Calculated properties

| crystal | symmetry | case | functional | electron affinity [eV] |
|---|---|---|---|---|
| zinc silicate | R-3 | (11-20)-oriented surface, top layer half a layer of O, then 2 O and Zn2Si, from the bulk band edges | HSE06 hybrid DFT | 4.00 |
| thallium(I) arsenate | P63 | (11-20)-oriented surface, top layer Tl, then TlO, from the bulk band edges | r2SCAN meta-GGA | 2.64 |
| Y5La11O24 | C2 | (001)-oriented surface, top layer LaO2, then La2O, from the bulk band edges | HSE06 hybrid DFT | 0.15 |
| Ba4Zr3O10 | I4/mmm | (102) surface, ending in ZrO2 over BaO, BaO, ZrO2 and BaO, from the bulk band edges | HSE06 hybrid DFT | 0.62 |